- Mo4C3 (space group R3m): PET-OMat-S (machine-learned potential) elastic constant C44 96.26 GPa, polycrystalline Poisson's ratio ν (Hill average) 0.323, aggregate compressional wave velocity VP 6.938 km/s, polycrystalline shear wave velocity 3.548 km/s, Debye characteristic temperature from elastic data 527.8 K
- tetragonal lanthanum orthovanadate: PET-MAD-S 1.6+D3(BJ) (machine-learned potential) Tr(κL)/3 at 300 K 6.538 W/(m·K), lattice thermal conductivity κ⊥ (normal to c) at 300 K 5.433 W/(m·K), lattice thermal conductivity in the c direction at 300 K 8.748 W/(m·K), average lattice thermal conductivity of the isotopically pure crystal at 300 K 6.543 W/(m·K)
- Y2TeSeH2 (space group P-6m2): PET-OMat-S (machine-learned potential) formation enthalpy -1.31 eV per atom
- VSrNO2 (space group Ima2), at the lattice parameters of SrNbNO2: HSE06 average distance from each atom to its closest neighbor 1.921 Å, ⟨d⟩ from the V site to its 6 NNs 2.061 Å
- MgNa2C2O6 (space group R-3m): MACE-MPA-0 (machine-learned potential) (remark: without LO-TO splitting) ω_max(Γ) 1408 cm⁻¹
- PbBa4O5 (space group I4): PBEsol atomic volume 20.1 Å³/atom
- ordered HfSe1.5Te0.5 (space group Cm), at 8 GPa: r²SCAN+D3(BJ) density of states within about 0.2 eV of the Fermi energy 0.110 states/eV per atom
- Bi2S2Se (space group R-3m): rev-vdW-DF2 elastic constant C13 24.85 GPa, elastic constant C33 45.14 GPa, elastic constant C44 27.89 GPa, polycrystalline Poisson's ratio ν (Hill average) 0.247
- WK3O3F3 (space group R3): PBEsol atomic volume 17.1 Å³/atom
- Tl3TeBr (space group C2/m), -3% (100) biaxial strain: WC strain energy 4.845 meV atom⁻¹, mean in-plane stress (negative in compression) -0.778 GPa
- VRu3B (space group Pm-3m): HSE06 (remark: doubtful: it includes the strain energy of another functional's geometry) formation enthalpy -0.12 eV per atom
- Cu3Rh (space group P-6m2): HSE06 atomic volume 12.5 Å³/atom